BaCu2TiS4 (I222) / N12 / formation energy -1.02 eV/atom
WGeO4 (Pnna), +2% isotropic strain within the (001) plane / TASK / hole mass (harmonic mean over directions) 2.635 m_e